Task: estimate the r2SCAN result for GdCu18In9Ga8O36 [P3m1].
Answer: ΔE vs. competing phases 61 meV per atom